crystal, symmetry, theory, remark, "E_mix (ref. As2Te3 and P2Te3, both R-3m) [meV/atom]"
AsPTe3, "C2/m, monoclinic", PBEsol+D3(BJ), doubtful: it includes the strain energy of another functional's geometry, 8.497